1. tetragonal Tl2HgSiSe4 (I-42m): r²SCAN mean atomic volume 27.7 A^3/atom
2. tetragonal InZr2Ti (P4/mmm): WC mean atomic volume 20.6 A^3/atom
3. orthorhombic ScGe2 (Cmcm), ε_[001] = +2.4%, uniaxial: GGA-PBEsol (remark: without LO-TO splitting) highest-frequency Γ mode without LO–TO splitting 271 1/cm
4. ZrNi2Al (Fm-3m): HSE06 calculated band gap 0.00 eV; vs expt.: band gap = 0 eV (Heusler, a metal, no gap)
5. orthorhombic Fe5Ga (Cmmm), -1.6% (001) biaxial strain: PBEsol+DMFT calculated band gap 0.00 eV
6. monoclinic Sn2As2Te5 (Cm): PET-OMat-S (machine-learned potential) formation energy per atom -0.09 eV per atom
7. Ni3GaSi2 (P6/mmm): GGA-PBEsol electron-phonon resistivity at 300 K 11.9 micro-ohm cm
8. rutile MoO2, under +3.6% shear between [110] and [001]: SevenNet-l3i5 (machine-learned potential) lowest optical phonon frequency at Γ (imaginary shown as negative) 124.4 1/cm
9. tetragonal Zr3MoPt2 (P4/mmm): HSE06 (remark: doubtful: it includes the strain energy of another functional's geometry) formation energy per atom -0.77 eV per atom
10. monoclinic NbVC (P21/m): r²SCAN calculated band gap 0.00 eV
11. tetragonal CsK2OCl (P4/mbm): LDA me* 0.36 m_e
12. A15 Ti3Pd: SCAN+rVV10 mean atomic volume 15.8 A^3/atom
13. monoclinic MnCo2Ni2 (C2/m): HSE06 calculated band gap 0.00 eV
14. orthorhombic B2Al2N3As (Pmm2): LAK (remark: doubtful: it includes the strain energy of another functional's geometry) formation energy per atom -0.49 eV per atom
15. monoclinic Sc2NbVO7 (Cm): PET-OMat-S (machine-learned potential) G_VRH 41.03 GPa, polycrystalline Young's modulus (Hill) 110.2 GPa, highest Gamma-point phonon wavenumber of the calculated cell 934.1 1/cm, νH 0.343, longitudinal sound velocity vl (polycrystalline) 6.823 km/s, shear sound speed (polycrystalline) 3.332 km/s
16. Sc3Ru2Au (P4/mmm): SevenNet-0 (machine-learned potential) formation energy per atom -0.72 eV per atom